Simulation summary

| compound | space group | system | theory | specific surface energy [J m⁻²] |
|---|---|---|---|---|
| trigonal RuCoCu<sub>2</sub> intermetallic | P3m1 | (11-20) slab, film thickness 5.1 Å | PET-OMat-S (machine-learned potential) | 2.10 |